Relaxed structures from a DFT study of interstitial F near the interface of amorphous Al2O3 on amorphous InGaZn4O7

They can include metastable forms and reference structures, such as a clean host or a free molecule. Learned potentials proposed many of the starting structures, and made any amorphous part.

A periodic cell (Al52FGa11In11O155Zn44, charge -1), relaxed in r2SCAN:
274
Lattice="11 0 0 0 11 0 0 0 25.5228" pbc="T T T"
Al 3.602 1.368 0.047
Zn 3.547 4.396 0.066
Zn 0.53 1.333 0.216
O 5.49 3.871 0.191
O 8.556 7.775 0.196
Al 10.662 4.59 0.362
Zn 2.235 6.971 0.38
Zn 5.073 8.654 0.402
Ga 6.636 0.517 0.521
Zn 10.507 7.914 0.476
O 6.998 9.748 0.595
In 7.557 5.833 0.684
O 3.192 8.853 0.799
O 2.976 5.609 1.45
O 5.994 7.213 1.448
Zn 8.607 2.312 1.456
O 3.922 1.886 1.706
O 10.409 1.556 1.849
O 6.862 1.374 2.132
O 7.738 3.991 2.07
O 0.857 7.601 2.091
In 7.733 8.462 2.135
O 10.832 4.476 2.151
In 5.674 3.194 2.294
Zn 4.449 6.516 2.397
Zn 1.34 5.701 2.59
O 8.673 6.598 2.573
Zn 2.341 8.9 2.637
Zn 10.713 10.889 2.815
Ga 3.027 0.949 3.048
O 9.527 9.358 2.963
O 1.656 10.681 3.003
Zn 0.326 2.773 3.172
O 4.837 4.874 3.339
Zn 10.461 7.669 3.528
In 8.928 4.808 3.642
O 3.772 7.908 3.617
O 6.94 9.59 3.664
O 2.147 2.431 3.809
O 4.398 10.974 3.779
Zn 6.304 0.623 3.853
O 5.481 2.507 4.385
O 1.933 5.458 4.446
Zn 5.242 8.953 4.426
Ga 8.637 10.01 4.619
O 10.18 3.35 4.705
In 3.405 3.836 4.708
O 10.267 0.153 4.796
Zn 5.72 5.733 4.847
O 0.891 8.337 4.83
O 9.935 6.283 5.03
Zn 2.583 7.295 5.069
O 7.548 4.993 5.273
Zn 0.971 10.273 5.268
O 7.666 0.449 5.352
O 6.343 7.378 5.541
Zn 4.293 0.544 5.653
In 0.359 4.81 5.749
O 8.899 8.626 5.811
Zn 9.427 1.593 5.905
Ga 8.107 6.832 5.903
O 2.446 0.232 6.108
O 4.663 4.636 6.119
In 6.458 3.221 6.206
O 5.034 9.766 6.178
O 1.858 3.592 6.603
In 10.729 7.903 6.61
O 3.263 7.729 6.808
Zn 1.564 1.657 6.949
Zn 6.62 10.82 6.893
O 5.392 1.463 6.983
O 8.211 2.464 7.169
Zn 5.344 8.159 7.224
O 0.791 9.501 7.343
O 0.572 6.132 7.432
Zn 2.872 9.622 7.365
O 10.739 1.523 7.518
O 8.761 6.829 7.698
Zn 4.723 5.124 8.005
O 6.283 4.035 8.238
Zn 2.374 6.757 8.185
O 6.687 9.615 8.383
Ga 2.035 3.822 8.48
O 5.635 6.773 8.505
Zn 0.068 10.861 8.501
Zn 4.332 1.187 8.569
Zn 9.76 2.858 8.559
O 2.611 2.079 8.724
Zn 7.083 2.402 8.879
Zn 7.338 5.551 8.942
O 3.865 10.308 8.903
Zn 10.275 5.696 8.989
In 8.239 8.445 9.025
O 3.134 5.122 9.079
O 0.467 3.952 9.413
O 8.862 4.417 9.414
O 9.487 10.054 9.439
O 2.392 7.668 9.819
O 5.773 1.354 9.919
O 8.668 1.983 10.103
Zn 5.686 10.217 10.095
O 1.163 10.918 10.096
O 10.496 7.166 10.24
O 7.544 7.033 10.362
Zn 5.507 7.268 10.37
In 2.838 9.547 10.637
Ga 8.585 0.244 10.658
In 2.253 1.629 10.793
Zn 10.75 9.613 11.018
Ga 1.157 7.15 11.053
O 3.767 3.122 11.227
O 4.769 8.829 11.249
Ga 8.559 3.602 11.265
Zn 3.532 5.013 11.336
O 7.242 10.245 11.276
Ga 5.492 2.416 11.439
O 6.736 3.818 11.39
Zn 0.463 4.332 11.376
Zn 8.965 6.972 11.708
O 3.289 0.19 11.837
O 9.918 0.113 11.912
O 9.713 4.977 11.861
O 4.968 6.143 11.883
O 1.216 8.751 11.955
O 0.933 2.583 12.107
O 1.737 5.693 12.07
O 9.388 8.677 12.574
Ga 10.499 1.583 12.66
Zn 6.508 5.278 12.779
O 8.978 2.586 12.895
O 5.441 1.517 13.025
Zn 4.726 7.789 13.004
Zn 7.741 9.625 13.045
Al 4.006 0.527 13.378
O 8.021 6.409 13.46
Zn 0.021 8.728 13.565
Zn 9.744 5.424 13.772
O 2.967 7.538 13.917
Zn 4.581 3.056 14.127
Al 1.974 6.06 14.071
O 6.307 8.342 14.145
Zn 1.643 2.895 14.175
O 0.21 6.829 14.152
O 3.1 1.677 14.28
O 5.908 4.404 14.305
O 2.881 4.529 14.252
O 4.197 10.007 14.346
O 10.798 1.377 14.467
O 10.889 3.98 14.599
O 1.22 9.782 14.714
O 7.243 10.617 14.686
Ga 9.376 2.793 14.774
F 8.439 4.372 14.935
Al 7.601 7.33 14.918
Al 2.815 8.98 14.917
Al 5.764 9.79 15.261
Al 0.328 0.085 15.538
O 9.127 7.89 15.778
Al 8.137 0.219 16.027
O 8.282 1.94 16.016
Al 5.952 4.831 16.004
O 1.484 5.855 15.986
Al 10.941 6.928 15.953
O 9.716 10.46 16.01
O 4.385 5.807 16.149
O 4.693 3.266 16.226
Al 3.216 4.405 16.155
O 1.846 3.271 16.253
Al 0.355 4.36 16.315
O 6.99 6.386 16.288
O 5.312 0.196 16.572
O 3.111 8.463 16.565
O 10.045 5.62 16.708
O 6.26 8.895 16.743
O 0.943 0.576 17.014
O 0.328 8.305 17.044
Al 9.723 9.031 16.998
Al 4.752 1.778 17.149
O 7.27 4.142 17.166
O 10.63 3.097 17.3
Al 1.455 2.123 17.541
Al 8.45 5.426 17.495
Al 7.766 2.513 17.646
Al 3.569 6.502 17.569
O 7.677 0.013 17.766
Al 1.901 8.703 17.817
Al 6.442 7.508 17.872
O 3.211 1.572 17.961
O 3.096 4.785 17.991
Al 6.025 10.255 17.991
O 6.097 2.248 18.322
O 5.047 6.644 18.569
O 7.772 6.631 18.647
O 2.406 7.263 18.656
O 9.453 9.444 18.699
O 8.95 1.932 18.878
O 2.134 10.065 18.869
O 1.255 2.911 19.147
Al 10.312 3.178 19.069
O 9.141 4.562 19.062
Al 8.948 0.176 19.226
O 6.057 8.873 19.158
O 4.989 0.099 19.341
Al 3.23 0.394 19.253
Al 2.54 4.186 19.543
Al 5.708 3.119 19.79
O 6.452 4.69 20.117
O 1.134 5.331 20.087
Al 9.974 8.496 20.083
O 3.948 3.124 20.171
Al 8.215 5.608 20.157
Al 5.212 5.946 20.176
O 0.699 8.426 20.213
O 10.642 0.279 20.293
Al 1.993 6.998 20.362
O 9.389 6.956 20.506
Al 1.141 10.162 20.458
Al 5.043 8.663 20.601
O 7.754 10.941 20.561
O 3.576 5.592 20.688
O 2.418 0.42 20.837
Al 6.057 0.351 20.809
O 10.476 3.08 20.951
O 3.311 8.353 21.011
O 5.887 2.057 21.197
O 5.851 7.188 21.264
Al 0.559 4.383 21.43
O 9.436 9.191 21.636
Al 10.72 1.48 21.673
O 5.32 10.008 21.691
Al 4.243 2.632 21.901
O 8.346 5.553 22.047
O 2.169 3.789 22.076
O 1.823 6.66 22.17
Al 9.007 7.306 22.211
Al 8.388 10.534 22.235
O 0.91 10.086 22.406
Al 3.266 5.35 22.546
Al 2.319 0.33 22.62
O 9.224 1.168 22.552
O 3.936 1.153 22.822
Al 2.966 8.082 22.78
O 1.039 1.646 22.947
O 4.699 4.091 22.856
O 10.777 4.826 22.983
O 6.843 0.322 23.078
Al 5.958 7.232 23.139
O 7.627 7.919 23.072
O 4.192 6.837 23.214
O 10.419 7.516 23.293
O 7.533 3.389 23.427
Al 8.943 4.587 23.354
Al 10.598 9.325 23.42
Al 5.069 10.585 23.41
O 3.244 9.851 23.508
Al 7.891 1.675 23.59
Al 0.797 6.374 23.679
Al 1.612 3.286 23.792
O 8.961 9.968 23.906
Al 6.024 4.22 24.037
O 2.255 5.111 24.123
O 5.738 8.881 24.121
O 6.506 5.883 24.26
O 1.913 7.882 24.252
Al 7.697 8.914 24.577
O 2.993 2.755 24.769
Al 2.106 9.58 25.034
O 5.032 0.424 25.114
O 0.369 3.166 25.129
O 9.057 4.746 25.138
O 0.28 9.554 25.132
O 8.024 1.492 25.313
O 0.317 6.157 25.445
O 2.157 0.338 25.492

A periodic cell (Al52FGa11In11O155Zn44, charge -1), relaxed in r2SCAN:
274
Lattice="11 0 0 0 11 0 0 0 25.5228" pbc="T T T"
Al 3.616 1.354 0.042
Zn 3.555 4.393 0.045
Zn 0.548 1.327 0.199
O 5.504 3.878 0.179
O 8.559 7.752 0.18
Al 10.679 4.577 0.348
Zn 2.244 6.964 0.374
Zn 10.514 7.898 0.442
Zn 5.081 8.635 0.38
Ga 6.649 0.504 0.517
O 7.014 9.736 0.582
In 7.56 5.816 0.668
O 3.202 8.839 0.794
Zn 8.613 2.308 1.446
O 2.981 5.597 1.443
O 5.999 7.196 1.438
O 3.932 1.871 1.706
O 10.417 1.549 1.834
O 6.864 1.365 2.131
O 7.741 3.986 2.069
O 10.84 4.466 2.138
O 0.858 7.594 2.089
In 7.735 8.45 2.121
In 5.678 3.189 2.284
Zn 4.449 6.512 2.391
Zn 1.341 5.695 2.582
O 8.684 6.596 2.574
Zn 2.343 8.892 2.629
Zn 10.709 10.884 2.802
Ga 3.026 0.943 3.049
O 9.522 9.356 2.955
O 1.655 10.672 3.012
Zn 0.317 2.771 3.165
O 4.838 4.868 3.335
Zn 10.456 7.663 3.52
In 8.917 4.811 3.65
O 3.77 7.898 3.623
O 6.929 9.576 3.651
O 2.14 2.424 3.805
O 4.385 10.975 3.809
Zn 6.288 0.618 3.855
O 5.478 2.506 4.383
O 1.924 5.454 4.448
Zn 5.245 8.938 4.441
Ga 8.623 10.005 4.604
O 10.17 3.35 4.7
In 3.395 3.832 4.691
O 10.251 0.155 4.786
Zn 5.703 5.734 4.849
O 0.882 8.343 4.839
O 9.926 6.282 5.045
Zn 2.574 7.295 5.075
O 7.533 5.004 5.281
Zn 0.958 10.282 5.257
O 7.646 0.429 5.359
O 6.314 7.374 5.568
Zn 4.27 0.512 5.69
In 0.35 4.807 5.752
O 8.884 8.62 5.794
Zn 9.404 1.576 5.906
Ga 8.085 6.845 5.919
O 2.417 0.223 6.143
O 4.63 4.638 6.114
In 6.429 3.221 6.195
O 5.038 9.75 6.193
O 1.823 3.579 6.631
In 10.71 7.905 6.603
O 3.228 7.728 6.829
Zn 6.612 10.796 6.91
O 5.37 1.45 7.022
Zn 1.521 1.644 6.986
O 8.18 2.459 7.155
Zn 5.316 8.154 7.258
O 0.545 6.137 7.437
O 0.732 9.506 7.379
Zn 2.798 9.602 7.4
O 10.694 1.496 7.542
O 8.715 6.865 7.729
Zn 4.67 5.097 8.007
O 6.241 4.022 8.227
Zn 2.336 6.763 8.214
O 6.689 9.599 8.416
Zn 9.708 2.855 8.549
Ga 1.975 3.817 8.509
O 5.578 6.75 8.534
Zn 4.249 1.174 8.585
Zn 0.006 10.845 8.561
O 2.539 2.074 8.786
Zn 6.998 2.339 8.819
Zn 7.285 5.593 8.88
O 3.823 10.289 8.911
Zn 10.242 5.698 8.973
O 3.09 5.117 9.103
In 8.261 8.475 9.129
O 0.393 3.964 9.414
O 8.788 4.444 9.368
O 9.463 10.106 9.593
O 2.321 7.697 9.836
O 5.694 1.374 9.939
O 8.586 2.002 10.078
Zn 5.648 10.213 10.098
O 1.111 10.921 10.161
O 10.426 7.119 10.27
O 7.496 7.034 10.41
Zn 5.474 7.251 10.404
In 2.802 9.569 10.671
Ga 8.54 0.316 10.792
In 2.112 1.647 10.869
Ga 8.417 3.65 11.133
Ga 1.082 7.207 11.079
O 4.723 8.813 11.246
Zn 10.722 9.78 11.213
O 3.641 3.142 11.297
Zn 3.449 5.052 11.32
O 7.174 10.288 11.316
Ga 5.372 2.457 11.417
O 6.601 3.883 11.385
Zn 0.37 4.359 11.399
Zn 8.934 6.933 11.733
O 3.373 0.269 11.78
O 9.583 4.912 11.889
O 4.924 6.117 11.946
O 1.171 8.788 12.005
O 9.82 0.241 12.119
O 0.699 2.578 12.095
O 1.666 5.712 12.051
O 9.363 8.65 12.581
O 8.531 2.51 12.807
Zn 6.475 5.335 12.785
Ga 10.236 1.769 12.95
Zn 4.623 7.797 13.015
Zn 7.68 9.54 13.033
O 5.442 1.656 13.099
Al 4.006 0.548 13.377
O 8.018 6.307 13.59
Zn 10.955 8.75 13.679
Zn 9.827 5.53 13.788
O 2.892 7.514 13.872
Zn 1.635 2.892 14.049
Al 1.889 5.942 14.072
O 6.25 8.291 14.095
Zn 4.447 3.097 14.156
O 3.022 4.478 14.219
O 3.029 1.627 14.283
O 0.417 4.496 14.309
O 0.242 6.96 14.348
O 4.17 10 14.28
Ga 7.617 2.842 14.355
O 6.311 4.135 14.389
O 10.927 1.68 14.61
O 7.189 10.552 14.636
O 1.197 9.891 14.691
F 9.097 3.921 14.94
Al 2.747 8.985 14.854
Al 7.534 7.358 14.967
Al 5.699 9.75 15.241
Al 0.342 0.226 15.522
O 7.791 1.848 15.882
Al 10.785 3.847 15.912
O 8.883 8.047 15.856
Al 8.08 0.136 15.995
O 1.935 6.03 16.047
O 9.743 10.546 15.969
Al 3.06 4.439 16.135
Al 5.954 4.803 16.101
O 4.438 5.725 16.082
Al 0.322 6.742 16.13
O 4.667 3.243 16.175
O 1.565 3.315 16.255
O 6.922 6.367 16.271
O 5.328 0.17 16.548
O 3.113 8.558 16.51
O 10.147 5.537 16.613
O 6.146 8.844 16.709
Al 9.754 9.056 16.943
O 0.967 0.604 17.038
O 0.347 8.269 17.049
Al 4.9 1.783 17.136
O 7.401 4.166 17.055
O 9.956 2.99 17.209
Al 3.511 6.479 17.427
Al 1.67 2.073 17.501
Al 8.052 2.583 17.545
Al 8.577 5.418 17.518
O 7.718 10.878 17.738
Al 6.434 7.457 17.817
Al 1.94 8.732 17.794
O 3.328 1.576 17.953
O 3.134 4.723 17.959
Al 6.037 10.199 17.959
O 6.225 2.301 18.256
O 5.021 6.601 18.486
O 7.791 6.604 18.608
O 2.428 7.261 18.604
O 9.551 9.443 18.682
O 2.19 10.076 18.861
O 8.895 1.862 19.007
O 1.16 2.945 18.955
Al 10.275 3.108 19.043
O 9.181 4.569 19.093
O 6.065 8.827 19.132
Al 8.946 0.111 19.219
O 5.06 0.1 19.314
Al 3.308 0.379 19.253
Al 2.538 4.184 19.5
Al 5.763 3.093 19.737
O 3.967 3.099 20.136
O 6.464 4.685 20.081
O 1.154 5.318 20.058
Al 8.206 5.617 20.15
Al 5.208 5.93 20.101
Al 10.029 8.494 20.072
O 0.752 8.414 20.2
O 10.693 0.251 20.305
Al 2.037 6.986 20.323
Al 1.188 10.156 20.448
O 9.386 6.973 20.485
O 3.582 5.578 20.65
Al 5.072 8.637 20.582
O 7.778 10.844 20.568
Al 6.104 0.324 20.801
O 2.468 0.426 20.823
O 10.536 3.05 20.921
O 3.339 8.337 20.987
O 5.925 2.038 21.16
O 5.867 7.149 21.223
Al 0.565 4.387 21.408
O 9.512 9.182 21.649
Al 10.743 1.459 21.663
O 5.332 9.991 21.672
Al 4.291 2.611 21.863
O 2.172 3.781 22.047
O 8.363 5.552 22.035
O 1.841 6.646 22.145
Al 9.034 7.3 22.196
Al 8.42 10.503 22.237
O 0.971 10.058 22.401
O 9.244 1.151 22.544
Al 3.282 5.333 22.51
Al 2.357 0.321 22.608
O 3.974 1.146 22.808
O 4.715 4.072 22.828
Al 2.984 8.069 22.756
O 1.067 1.623 22.939
O 10.784 4.817 22.964
O 7.641 7.927 23.031
O 6.863 0.305 23.064
Al 5.979 7.212 23.101
O 4.213 6.82 23.183
Al 8.953 4.583 23.343
O 10.439 7.494 23.292
O 7.549 3.377 23.412
Al 10.627 9.307 23.39
Al 5.091 10.571 23.395
O 3.279 9.839 23.503
Al 7.909 1.661 23.577
Al 0.823 6.357 23.661
Al 1.635 3.267 23.767
O 8.984 9.948 23.906
Al 6.036 4.21 24.015
O 2.275 5.093 24.098
O 5.761 8.861 24.108
O 6.531 5.872 24.231
O 1.942 7.864 24.236
Al 7.708 8.897 24.559
O 3.01 2.741 24.762
Al 2.125 9.566 25.015
O 5.048 0.41 25.108
O 0.387 3.157 25.108
O 9.07 4.734 25.13
O 0.301 9.532 25.112
O 8.03 1.486 25.304
O 0.341 6.142 25.433
O 2.173 0.323 25.49

A periodic cell (Al52FGa11In11O155Zn44, charge -1), relaxed in r2SCAN:
274
Lattice="11 0 0 0 11 0 0 0 25.5228" pbc="T T T"
O 2.189 0.327 -0.001
Al 3.63 1.354 0.065
Zn 3.576 4.402 0.062
Zn 0.563 1.321 0.231
O 5.532 3.895 0.173
O 8.569 7.747 0.169
Al 10.7 4.571 0.366
Zn 2.236 6.991 0.415
Zn 5.084 8.632 0.388
Ga 6.652 0.5 0.52
Zn 10.518 7.912 0.469
O 7.011 9.732 0.579
In 7.566 5.803 0.683
O 3.206 8.847 0.803
Zn 8.623 2.298 1.446
O 2.984 5.604 1.45
O 5.996 7.196 1.421
O 3.962 1.878 1.717
O 10.425 1.557 1.839
O 6.869 1.364 2.126
O 7.766 3.966 2.082
O 0.856 7.615 2.104
In 7.739 8.439 2.12
O 10.858 4.47 2.15
In 5.704 3.198 2.288
Zn 4.454 6.527 2.398
O 8.643 6.574 2.546
Zn 1.338 5.715 2.601
Zn 2.358 8.908 2.659
Zn 10.742 10.887 2.801
O 9.536 9.373 2.896
O 1.677 10.692 2.994
Ga 3.042 0.959 3.064
Zn 0.323 2.772 3.183
O 4.885 4.886 3.319
Zn 10.477 7.724 3.59
O 3.79 7.913 3.634
O 6.926 9.592 3.621
In 8.94 4.822 3.66
O 2.158 2.449 3.794
O 4.392 10.991 3.83
Zn 6.286 0.627 3.853
O 5.476 2.52 4.394
O 1.958 5.482 4.445
Zn 5.257 8.966 4.459
Ga 8.625 10.038 4.551
O 10.189 3.35 4.716
In 3.418 3.858 4.667
O 10.263 0.17 4.768
Zn 5.747 5.775 4.835
O 0.916 8.377 4.873
O 9.976 6.265 5.006
Zn 2.599 7.318 5.104
O 7.651 0.441 5.335
O 7.566 5.04 5.297
Zn 0.955 10.312 5.32
O 6.353 7.406 5.589
O 8.959 8.598 5.62
Zn 4.296 0.556 5.713
In 0.387 4.829 5.75
Zn 9.417 1.595 5.89
Ga 8.127 6.879 5.935
O 4.633 4.707 6.067
O 2.443 0.263 6.151
In 6.445 3.244 6.186
O 5.059 9.788 6.207
O 1.859 3.602 6.631
In 10.715 7.957 6.654
O 3.28 7.774 6.843
Zn 6.642 10.843 6.924
Zn 1.552 1.673 7.019
O 5.382 1.474 7.065
O 8.16 2.43 7.142
Zn 5.394 8.194 7.27
O 0.609 6.168 7.421
O 0.77 9.562 7.39
Zn 2.869 9.652 7.407
O 10.713 1.519 7.529
O 8.897 7.064 7.692
Zn 4.665 5.173 7.934
O 6.183 4.022 8.161
Zn 2.356 6.823 8.213
O 6.726 9.614 8.409
Zn 9.691 2.887 8.473
Ga 1.983 3.86 8.506
O 5.593 6.774 8.548
Zn 0.033 10.883 8.59
Zn 4.269 1.275 8.655
O 2.54 2.123 8.832
Zn 6.939 2.388 8.854
Zn 10.213 5.765 8.896
O 3.843 10.371 8.95
O 3.11 5.164 9.093
O 8.824 4.485 9.245
Zn 7.12 5.448 9.189
In 8.299 8.52 9.222
O 0.411 4.016 9.404
O 9.53 10.156 9.632
O 2.322 7.795 9.82
O 8.588 2.035 10.017
O 5.676 1.452 10.066
Zn 5.667 10.318 10.095
O 1.116 0.004 10.214
O 10.39 7.167 10.235
Zn 5.446 7.397 10.354
O 7.482 7.054 10.451
In 2.806 9.658 10.698
Ga 8.55 0.369 10.761
In 2.094 1.724 10.945
O 6.66 4.073 10.911
Ga 1.04 7.296 11.007
Ga 8.449 3.656 11.059
Zn 3.446 5.102 11.178
O 7.27 10.177 11.2
Zn 0.392 4.397 11.35
O 4.733 8.929 11.274
O 3.619 3.18 11.365
Zn 10.761 10.026 11.386
Ga 5.412 2.621 11.563
Zn 8.975 6.973 11.746
O 9.588 4.933 11.803
O 4.865 6.214 11.841
O 3.264 0.301 11.936
O 1.659 5.798 11.992
O 1.155 8.83 12.019
O 9.701 0.43 12.183
O 0.656 2.66 12.171
Zn 6.46 5.359 12.539
O 9.389 8.685 12.629
O 8.331 2.647 12.816
Zn 4.697 7.851 12.971
Zn 7.742 9.64 12.995
O 5.687 1.252 13.086
Ga 10.071 2 13.139
O 5.691 3.691 13.185
Al 4.093 0.502 13.453
O 7.93 6.295 13.509
Zn 10.998 8.605 13.656
Zn 9.469 5.17 13.758
O 2.951 7.505 13.847
Al 1.857 6.103 13.907
Ga 6.924 2.454 14.086
Zn 1.524 2.598 14.085
O 0.084 6.655 14.122
O 6.271 8.27 14.144
Zn 4.139 3.336 14.168
O 2.541 4.452 14.217
O 0.135 1.205 14.39
O 3.19 1.66 14.384
O 10.376 3.663 14.379
O 4.194 9.942 14.385
O 7.26 10.522 14.645
F 7.22 4.27 14.904
O 1.225 9.578 14.869
Al 7.545 7.281 14.966
Al 2.848 8.86 14.952
Al 5.793 9.704 15.265
Al 0.361 10.978 15.551
O 7.763 1.876 15.761
O 9.117 7.752 15.823
O 5.12 3.094 15.932
O 1.658 6.099 15.903
Al 8.135 0.184 15.973
O 4.332 5.536 16.016
Al 10.976 6.763 15.953
O 9.717 10.401 15.996
Al 10.651 3.728 16.083
Al 2.659 4.636 16.085
O 1.404 3.283 16.227
Al 6.013 4.721 16.201
O 6.826 6.367 16.285
O 5.343 0.07 16.566
O 10.053 5.373 16.581
O 3.218 8.317 16.593
O 6.461 8.864 16.727
O 0.928 0.564 17.028
Al 4.931 1.735 17.023
Al 9.718 8.947 16.995
O 0.308 8.162 17.095
O 9.808 2.841 17.283
O 7.36 4.152 17.347
Al 3.616 6.475 17.44
Al 1.652 2.02 17.476
Al 7.93 2.464 17.565
O 7.753 0.032 17.744
Al 8.621 5.31 17.671
Al 6.493 7.424 17.829
Al 1.923 8.577 17.821
O 3.341 1.559 17.853
O 2.996 4.716 17.864
Al 6.111 10.203 17.988
O 6.152 2.22 18.255
O 5.106 6.462 18.448
O 7.857 6.597 18.63
O 2.498 7.166 18.652
O 9.454 9.401 18.696
O 2.222 10.013 18.782
O 1.123 2.908 18.908
Al 10.217 3.033 19.13
O 5.991 8.771 19.09
Al 3.331 0.336 19.176
O 8.782 1.892 19.161
O 9.293 4.588 19.209
O 5.072 0.06 19.328
Al 8.94 0.126 19.263
Al 2.502 4.156 19.445
Al 5.766 3.081 19.721
O 3.954 3.125 20.074
O 6.497 4.662 20.126
O 1.176 5.267 20.086
Al 5.24 5.904 20.129
O 0.755 8.391 20.127
Al 10.023 8.487 20.084
Al 8.234 5.606 20.223
O 10.687 0.227 20.253
Al 2.067 6.936 20.352
Al 1.206 10.128 20.387
O 9.389 6.975 20.529
Al 5.05 8.64 20.588
O 7.743 10.782 20.573
O 2.467 0.408 20.747
O 3.603 5.588 20.656
Al 6.086 0.331 20.844
O 10.591 2.984 20.959
O 3.321 8.338 20.998
O 5.885 2.047 21.149
O 5.875 7.157 21.216
Al 0.603 4.333 21.438
Al 10.766 1.385 21.684
O 9.54 9.188 21.662
O 5.314 9.976 21.684
Al 4.233 2.64 21.836
O 2.23 3.73 22.061
O 8.382 5.552 22.083
O 1.848 6.632 22.156
Al 9.048 7.298 22.234
Al 8.398 10.466 22.244
O 0.967 10.063 22.342
O 9.244 1.11 22.527
Al 3.307 5.33 22.526
Al 2.37 0.304 22.557
O 3.963 1.145 22.759
O 4.735 4.08 22.812
Al 2.986 8.066 22.771
O 1.09 1.593 22.944
O 6.85 0.311 23.034
O 10.809 4.793 22.972
O 7.641 7.955 23.016
Al 5.986 7.221 23.107
O 4.223 6.824 23.18
O 10.46 7.493 23.303
O 7.572 3.365 23.408
Al 8.981 4.562 23.371
Al 10.634 9.313 23.383
Al 5.082 10.569 23.402
O 3.265 9.846 23.498
Al 7.919 1.645 23.57
Al 0.841 6.349 23.683
Al 1.667 3.246 23.792
O 8.982 9.945 23.912
Al 6.055 4.211 24.004
O 2.289 5.08 24.097
O 5.755 8.863 24.109
O 6.551 5.876 24.219
O 1.955 7.862 24.247
Al 7.712 8.895 24.573
O 3.054 2.741 24.767
Al 2.133 9.578 25.029
O 5.053 0.417 25.095
O 0.416 3.15 25.121
O 9.089 4.717 25.147
O 0.313 9.546 25.092
O 8.036 1.471 25.296
O 0.351 6.142 25.445
